CoAu5In2Bi2 (P3m1), at 1 GPa; GGA-PBEsol; volume 21.0 Å³ per atom